Mg3S2Se (Immm) / HSE06 / V/N 18.5 Å³ per atom
CsNa$_{2}$TaSe$_{3}$S (Cm, #8) / PBEsol / enthalpy of formation -1.04 eV per atom